First-principles data

fluorite-type cobalt disilicide, Ru<sub>Co</sub> defect by DFT (PBEsol) (remark: not checked against measurements) -> change in formation energy at a hydrostatic volume change of -1.5% 131 meV, change in formation energy at a hydrostatic volume change of +1.5% -124 meV, change in formation energy at -2% biaxial strain in the (001) plane 105 meV, change in formation energy at +2% biaxial strain in the (001) plane -152 meV, change in formation energy at -1% strain under uniaxial stress along [100] 18 meV, change in formation energy at +1% strain under uniaxial stress along [100] -23 meV
4H-silicon carbide, Pt<sub>Si</sub> defect, charge-state-specific ground-state geometry by HSE06 hybrid DFT (remark: not checked against measurements) -> change in formation energy at a hydrostatic volume change of -1.5% (charge +1, Fermi level at the valence band top) 133 meV, change in formation energy at a hydrostatic volume change of +1.5% (charge +1, Fermi level at the valence band top) -128 meV, change in formation energy at -2% biaxial strain in the (001) plane (charge +1, Fermi level at the valence band top) 255 meV, change in formation energy at +2% biaxial strain in the (001) plane (charge +1, Fermi level at the valence band top) -88 meV, change in formation energy at -1% strain under uniaxial stress along [100] in the most favourable orientation (charge +1, Fermi level at the valence band top) 98 meV, change in formation energy at +1% strain under uniaxial stress along [100] in the most favourable orientation (charge +1, Fermi level at the valence band top) -2 meV
diamond cubic silicon (No. 227), Ge<sub>i</sub> defect, charge-state-specific ground-state geometry by HSE06 hybrid DFT -> change in formation energy at a hydrostatic volume change of -1.5% (charge 0) 142 meV, change in formation energy at a hydrostatic volume change of +1.5% (charge 0) -140 meV, change in formation energy at -2% biaxial strain in the (001) plane in the most favourable orientation (charge 0) 187 meV, change in formation energy at +2% biaxial strain in the (001) plane in the most favourable orientation (charge 0) -311 meV, change in formation energy at -1% strain under uniaxial stress along [110] in the most favourable orientation (charge 0) 7 meV, change in formation energy at +1% strain under uniaxial stress along [110] in the most favourable orientation (charge 0) -131 meV
wurtzite gallium nitride, Au<sub>Ga</sub> defect, charge-state-specific ground-state geometry by HSE06 hybrid DFT (remark: not checked against measurements) -> change in formation energy at a hydrostatic volume change of -1.5% (charge +1, Fermi level at the valence band top) 148 meV, change in formation energy at a hydrostatic volume change of +1.5% (charge +1, Fermi level at the valence band top) -143 meV, change in formation energy at -2% biaxial strain in the (001) plane (charge +1, Fermi level at the valence band top) 334 meV, change in formation energy at +2% biaxial strain in the (001) plane (charge +1, Fermi level at the valence band top) -204 meV, change in formation energy at -1% strain under uniaxial stress along [100] in the most favourable orientation (charge +1, Fermi level at the valence band top) 93 meV, change in formation energy at +1% strain under uniaxial stress along [100] in the most favourable orientation (charge +1, Fermi level at the valence band top) -23 meV
ordered Hf<sub>0.5</sub>Zr<sub>0.5</sub>O<sub>2</sub> (No. 7), (W<sub>Hf</sub>–O<sub>i</sub>) defect complex, ordered alloy, lowest-energy configuration for each charge state by HSE06 hybrid DFT (remark: not checked against measurements) -> change in formation energy at a hydrostatic volume change of -1.5% (charge +2, Fermi level at the valence band top) 43 meV, change in formation energy at a hydrostatic volume change of +1.5% (charge +2, Fermi level at the valence band top) -71 meV, change in formation energy at -2% biaxial strain in the (001) plane (charge +2, Fermi level at the valence band top) -88 meV, change in formation energy at +2% biaxial strain in the (001) plane (charge +2, Fermi level at the valence band top) -32 meV, change in formation energy at -1% strain under uniaxial stress along [100] (charge +2, Fermi level at the valence band top) 61 meV, change in formation energy at +1% strain under uniaxial stress along [100] (charge +2, Fermi level at the valence band top) -67 meV
baddeleyite-type hafnium oxide, (N<sub>O</sub>–H<sub>i</sub>) defect complex, charge-state-specific ground-state geometry by HSE06 hybrid DFT (remark: the pair may not be bound; not checked against measurements) -> change in formation energy at a hydrostatic volume change of -1.5% (charge -2, Fermi level at the valence band top) 137 meV, change in formation energy at a hydrostatic volume change of +1.5% (charge -2, Fermi level at the valence band top) -91 meV, change in formation energy at +2% biaxial strain in the (001) plane (charge -2, Fermi level at the valence band top) -266 meV, change in formation energy at -1% strain under uniaxial stress along [100] (charge -2, Fermi level at the valence band top) 139 meV, change in formation energy at +1% strain under uniaxial stress along [100] (charge -2, Fermi level at the valence band top) -132 meV
α-alumina, (Mg<sub>Al</sub>–V<sub>O</sub>) defect complex, charge-state-specific ground-state geometry by HSE06 hybrid DFT (remark: not checked against measurements) -> change in formation energy at a hydrostatic volume change of -1.5% (charge +1, Fermi level at the valence band top) 133 meV, change in formation energy at a hydrostatic volume change of +1.5% (charge +1, Fermi level at the valence band top) -138 meV, change in formation energy at -2% biaxial strain in the (001) plane (charge +1, Fermi level at the valence band top) 326 meV, change in formation energy at +2% biaxial strain in the (001) plane (charge +1, Fermi level at the valence band top) -190 meV, change in formation energy at -1% strain under uniaxial stress along [100] in the most favourable orientation (charge +1, Fermi level at the valence band top) 23 meV, change in formation energy at +1% strain under uniaxial stress along [100] in the most favourable orientation (charge +1, Fermi level at the valence band top) -57 meV
cubic titanium carbide, Hf<sub>Ti</sub> defect by DFT (PBEsol) (remark: not checked against measurements) -> change in formation energy at a hydrostatic volume change of -1.5% 130 meV, change in formation energy at a hydrostatic volume change of +1.5% -125 meV, change in formation energy at -2% biaxial strain in the (001) plane 292 meV, change in formation energy at +2% biaxial strain in the (001) plane -236 meV, change in formation energy at -1% strain under uniaxial stress along [100] 57 meV, change in formation energy at +1% strain under uniaxial stress along [100] -51 meV
beta-silicon nitride (No. 176), S<sub>N</sub> defect, charge-state-specific ground-state geometry by HSE06 hybrid DFT (remark: not checked against measurements) -> change in formation energy at a hydrostatic volume change of -1.5% (charge +1, Fermi level at the valence band top) 281 meV, change in formation energy at a hydrostatic volume change of +1.5% (charge +1, Fermi level at the valence band top) -276 meV, change in formation energy at -2% biaxial strain in the (001) plane (charge +1, Fermi level at the valence band top) 812 meV, change in formation energy at +2% biaxial strain in the (001) plane (charge +1, Fermi level at the valence band top) -814 meV, change in formation energy at -1% strain under uniaxial stress along [100] in the most favourable orientation (charge +1, Fermi level at the valence band top) 118 meV, change in formation energy at +1% strain under uniaxial stress along [100] in the most favourable orientation (charge +1, Fermi level at the valence band top) -118 meV
rutile GeO2 (P42/mnm), vacancy of Ge, in its lowest form at each charge by HSE06 hybrid DFT (remark: the same atoms are lower as another defect; a doubtful state; the supercell may bias an open shell's anisotropy; not checked against measurements) -> change in formation energy at a hydrostatic volume change of -1.5% (charge 0) 229 meV, change in formation energy at a hydrostatic volume change of +1.5% (charge 0) -254 meV, change in formation energy at -2% biaxial strain in the (001) plane (charge 0) 545 meV, change in formation energy at +2% biaxial strain in the (001) plane (charge 0) -683 meV, change in formation energy at -1% strain under uniaxial stress along [100] (charge 0) 78 meV, change in formation energy at +1% strain under uniaxial stress along [100] (charge 0) -94 meV
zinc-blende GaAs (F-43m), N on As's site next to interstitial H, in its lowest form at each charge by HSE06 hybrid DFT -> change in formation energy at a hydrostatic volume change of -1.5% (charge +1, Fermi level at the valence band top) -63 meV, change in formation energy at a hydrostatic volume change of +1.5% (charge +1, Fermi level at the valence band top) 58 meV, change in formation energy at -2% biaxial strain in the (001) plane in the most favourable orientation (charge +1, Fermi level at the valence band top) -36 meV, change in formation energy at +2% biaxial strain in the (001) plane in the most favourable orientation (charge +1, Fermi level at the valence band top) 209 meV, change in formation energy at -1% strain under uniaxial stress along [110] in the most favourable orientation (charge +1, Fermi level at the valence band top) -4 meV, change in formation energy at +1% strain under uniaxial stress along [110] in the most favourable orientation (charge +1, Fermi level at the valence band top) 13 meV
monoclinic ZrO2 (P21/c), Mg on Zr's site next to a vacancy of O, in its lowest form at each charge by HSE06 hybrid DFT (remark: not checked against measurements) -> change in formation energy at a hydrostatic volume change of -1.5% (charge 0) -32 meV, change in formation energy at a hydrostatic volume change of +1.5% (charge 0) 37 meV, change in formation energy at -2% biaxial strain in the (001) plane (charge 0) -131 meV, change in formation energy at +2% biaxial strain in the (001) plane (charge 0) 47 meV, change in formation energy at -1% strain under uniaxial stress along [100] (charge 0) 14 meV, change in formation energy at +1% strain under uniaxial stress along [100] (charge 0) -13 meV